DFT results

1. hexagonal Rh3SnGe2 in P6/mmm: DFT-LDA magnetic moment 0.00 μB/atom